Calculated properties

Al/F co-substituted rutile TiO2 (2 Ti-site Al and 2 O-site F per 8 f.u.), space group Cm, lowest-energy configuration sampled, fully relaxed at zero pressure, a ≤ b in the parent rutile frame by DFT-LDA (remark: the same calculation in r2SCAN+rVV10 missed its lab check; undoped rutile TiO2 comes out much too soft) => frequency of the soft mode polarized along a 93 cm⁻¹, soft TO mode frequency for E ∥ b 93 cm⁻¹, soft-mode frequency along the c axis 152 cm⁻¹, Δε_soft/ε_ion along a 0.25, relative weight of the soft mode in the phonon part of the permittivity (E ∥ b) 0.25, fractional soft-mode contribution to ε_ion along c 0.49
Ruddlesden-Popper Ca2TiO4, (001) film at +2% biaxial strain, space group P42/ncm, the ideal Ruddlesden-Popper cell's axes a ≤ b by DFT (PBEsol) (remark: the same calculation in r2SCAN+rVV10 missed its lab check; r2SCAN+rVV10 missed a lab check of how strain shifts anatase's soft mode) => frequency of the soft mode polarized along a 50 cm⁻¹, soft TO mode frequency for E ∥ b 50 cm⁻¹, soft-mode frequency along the c axis 180 cm⁻¹, Δε_soft/ε_ion along a 0.85, relative weight of the soft mode in the phonon part of the permittivity (E ∥ b) 0.85, fractional soft-mode contribution to ε_ion along c 0.15
perovskite CaTiO3 with 2 Ga substituting for Ti and 1 O vacancy per 8 formula units, cell relaxed to zero stress, most favorable configuration found, in space group Pm, pseudocubic coordinate system with a ≤ b ≤ c by r2SCAN+rVV10 (remark: this method missed its lab check; the cell is polar, so this may be a frozen ferroelectric's response) => frequency of the soft mode polarized along a 112 cm⁻¹, soft TO mode frequency for E ∥ b 128 cm⁻¹, soft-mode frequency along the c axis 83 cm⁻¹, Δε_soft/ε_ion along a 0.26, relative weight of the soft mode in the phonon part of the permittivity (E ∥ b) 0.36, fractional soft-mode contribution to ε_ion along c 0.15
anatase TiO2 with 1 Gd for Ti and 1 interstitial H in 8 formula units, lowest arrangement found, stress-free, space group P1, the ideal anatase cell's axes a ≤ b by DFT (PBEsol) (remark: the same calculation in r2SCAN+rVV10 missed its lab check; the cell is polar, so this may be a frozen ferroelectric's response) => frequency of the soft mode polarized along a 257 cm⁻¹, soft TO mode frequency for E ∥ b 79 cm⁻¹, soft-mode frequency along the c axis 301 cm⁻¹, Δε_soft/ε_ion along a 0.13, relative weight of the soft mode in the phonon part of the permittivity (E ∥ b) 0.49, fractional soft-mode contribution to ε_ion along c 0.11
rutile polymorph of TiO2, C2/c phase, (111) film at 25% of the coherency strain on MoO2, ideal rutile frame with a ≤ b by DFT-LDA (remark: the same calculation in r2SCAN+rVV10 missed its lab check; r2SCAN+rVV10 missed a lab check of how strain shifts anatase's soft mode; undoped rutile TiO2 comes out much too soft) => frequency of the soft mode polarized along a 100 cm⁻¹, soft TO mode frequency for E ∥ b 100 cm⁻¹, soft-mode frequency along the c axis 86 cm⁻¹, Δε_soft/ε_ion along a 0.21, relative weight of the soft mode in the phonon part of the permittivity (E ∥ b) 0.21, fractional soft-mode contribution to ε_ion along c 0.42
anatase TiO2 with 1 Sn for Ti in 8 formula units, (001) film at 0% biaxial strain, space group P-42m, the ideal anatase cell's axes a ≤ b by DFT (PBEsol) (remark: the same calculation in r2SCAN+rVV10 missed its lab check; r2SCAN+rVV10 missed a lab check of how strain shifts anatase's soft mode) => frequency of the soft mode polarized along a 113 cm⁻¹, soft TO mode frequency for E ∥ b 113 cm⁻¹, soft-mode frequency along the c axis 294 cm⁻¹, Δε_soft/ε_ion along a 0.21, relative weight of the soft mode in the phonon part of the permittivity (E ∥ b) 0.21, fractional soft-mode contribution to ε_ion along c 0.34
Zr-doped SrTiO3 perovskite (6 Zr replacing Ti per 8 f.u.), one special quasirandom structure, stress-free, space group P21, pseudo-cubic axes ordered a ≤ b ≤ c by DFT-LDA (remark: the same calculation in r2SCAN+rVV10 missed its lab check; the cell is polar, so this may be a frozen ferroelectric's response; omits the quantum motion that keeps real SrTiO3 non-polar) => frequency of the soft mode polarized along a 200 cm⁻¹, soft TO mode frequency for E ∥ b 187 cm⁻¹, soft-mode frequency along the c axis 84 cm⁻¹, Δε_soft/ε_ion along a 0.13, relative weight of the soft mode in the phonon part of the permittivity (E ∥ b) 0.16, fractional soft-mode contribution to ε_ion along c 0.12
16-formula-unit anatase TiO2 cell containing 1 Ca_Ti and 1 oxygen vacancy (V_O), energetically preferred among sampled configurations, mechanically free, P1 structure, axes a ≤ b of the anatase parent cell by DFT (PBEsol) (remark: the same calculation in r2SCAN+rVV10 missed its lab check; functionals give different space groups; the cell is polar, so this may be a frozen ferroelectric's response) => frequency of the soft mode polarized along a 123 cm⁻¹, soft TO mode frequency for E ∥ b 247 cm⁻¹, soft-mode frequency along the c axis 314 cm⁻¹, Δε_soft/ε_ion along a 0.25, relative weight of the soft mode in the phonon part of the permittivity (E ∥ b) 0.24, fractional soft-mode contribution to ε_ion along c 0.21
Ruddlesden-Popper Sr2TiO4 with 2 Zr for Ti in 4 formula units, lowest arrangement found, stress-free, space group P21/c, the ideal Ruddlesden-Popper cell's axes a ≤ b by DFT-LDA (remark: the same calculation in r2SCAN+rVV10 missed its lab check) => frequency of the soft mode polarized along a 148 cm⁻¹, soft TO mode frequency for E ∥ b 148 cm⁻¹, soft-mode frequency along the c axis 202 cm⁻¹, Δε_soft/ε_ion along a 0.13, relative weight of the soft mode in the phonon part of the permittivity (E ∥ b) 0.13, fractional soft-mode contribution to ε_ion along c 0.20
Bi-substituted rutile TiO2 with interstitial hydrogen (8-f.u. supercell, 1 Bi_Ti, 1 H_i), lowest-energy config. found, stress = 0, SG P1, ideal rutile axes, a ≤ b by DFT (PBEsol) (remark: the same calculation in r2SCAN+rVV10 missed its lab check; the cell is polar, so this may be a frozen ferroelectric's response; undoped rutile TiO2 comes out much too soft) => frequency of the soft mode polarized along a 197 cm⁻¹, soft TO mode frequency for E ∥ b 197 cm⁻¹, soft-mode frequency along the c axis 107 cm⁻¹, Δε_soft/ε_ion along a 0.21, relative weight of the soft mode in the phonon part of the permittivity (E ∥ b) 0.16, fractional soft-mode contribution to ε_ion along c 0.23
perovskite SrTiO3 with 1 Ta for Ti and 1 N for O in 8 formula units, lowest arrangement found, stress-free, space group P1, pseudocubic axes a ≤ b ≤ c by r2SCAN+rVV10 (remark: this method missed its lab check; the cell is polar, so this may be a frozen ferroelectric's response; omits the quantum motion that keeps real SrTiO3 non-polar) => frequency of the soft mode polarized along a 44 cm⁻¹, soft TO mode frequency for E ∥ b 44 cm⁻¹, soft-mode frequency along the c axis 165 cm⁻¹, Δε_soft/ε_ion along a 0.11, relative weight of the soft mode in the phonon part of the permittivity (E ∥ b) 0.19, fractional soft-mode contribution to ε_ion along c 0.16
rutile TiO2 codoped with 1 Al_Ti and 1 Ta_Ti per 8 f.u., lowest-energy arrangement considered, -2% biaxial epitaxial strain, (110) film, space group Cm, No. 8, ideal rutile axes ordered a ≤ b by DFT (PBEsol) (remark: the same calculation in r2SCAN+rVV10 missed its lab check; for one orientation of the dopants; the cell is polar, so this may be a frozen ferroelectric's response; r2SCAN+rVV10 missed a lab check of how strain shifts anatase's soft mode; undoped rutile TiO2 comes out much too soft) => frequency of the soft mode polarized along a 60 cm⁻¹, soft TO mode frequency for E ∥ b 60 cm⁻¹, soft-mode frequency along the c axis 216 cm⁻¹, Δε_soft/ε_ion along a 0.26, relative weight of the soft mode in the phonon part of the permittivity (E ∥ b) 0.26, fractional soft-mode contribution to ε_ion along c 0.32
KNbO3 (perovskite), R3m phase, no external stress, a ≤ b ≤ c in pseudocubic notation by DFT-LDA (remark: the same calculation in r2SCAN+rVV10 missed its lab check; the cell is polar, so this may be a frozen ferroelectric's response; one mode may be slightly unstable) => frequency of the soft mode polarized along a 154 cm⁻¹, soft TO mode frequency for E ∥ b 154 cm⁻¹, soft-mode frequency along the c axis 156 cm⁻¹, Δε_soft/ε_ion along a 0.55, relative weight of the soft mode in the phonon part of the permittivity (E ∥ b) 0.55, fractional soft-mode contribution to ε_ion along c 0.68
Er-doped rutile TiO2 with 2 Er replacing Ti and 1 O vacancy per 12 formula units, most favorable arrangement found, cell and ions relaxed, space group Pm, axes referred to ideal rutile, a ≤ b by DFT (PBEsol) (remark: the same calculation in r2SCAN+rVV10 missed its lab check; the rutile cell can't hold a distortion that may lower it; functionals disagree on whether it's polar; the cell is polar, so this may be a frozen ferroelectric's response; its symmetry isn't settled; undoped rutile TiO2 comes out much too soft) => frequency of the soft mode polarized along a 12 cm⁻¹, soft TO mode frequency for E ∥ b 12 cm⁻¹, soft-mode frequency along the c axis 203 cm⁻¹, Δε_soft/ε_ion along a 0.50, relative weight of the soft mode in the phonon part of the permittivity (E ∥ b) 0.50, fractional soft-mode contribution to ε_ion along c 0.15
Ti-site co-substituted SrTiO3 perovskite (1 Zn + 2 Ta, 8-f.u. cell), most stable configuration found, fully relaxed, P1 symmetry, pseudocubic a ≤ b ≤ c by DFT-LDA (remark: the same calculation in r2SCAN+rVV10 missed its lab check; the cell is polar, so this may be a frozen ferroelectric's response; its symmetry isn't settled; omits the quantum motion that keeps real SrTiO3 non-polar) => frequency of the soft mode polarized along a 105 cm⁻¹, soft TO mode frequency for E ∥ b 106 cm⁻¹, soft-mode frequency along the c axis 133 cm⁻¹, Δε_soft/ε_ion along a 0.32, relative weight of the soft mode in the phonon part of the permittivity (E ∥ b) 0.26, fractional soft-mode contribution to ε_ion along c 0.23
SrTiO3 (perovskite), (111) film clamped to the lattice of SrIrO3, space group Cc, pseudocubic axes a ≤ b ≤ c by DFT-LDA (remark: the same calculation in r2SCAN+rVV10 missed its lab check; functionals disagree on how polar it is; the cell is polar, so this may be a frozen ferroelectric's response; r2SCAN+rVV10 missed a lab check of how strain shifts anatase's soft mode; omits the quantum motion that keeps real SrTiO3 non-polar) => frequency of the soft mode polarized along a 31 cm⁻¹, soft TO mode frequency for E ∥ b 31 cm⁻¹, soft-mode frequency along the c axis 31 cm⁻¹, Δε_soft/ε_ion along a 0.71, relative weight of the soft mode in the phonon part of the permittivity (E ∥ b) 0.12, fractional soft-mode contribution to ε_ion along c 0.12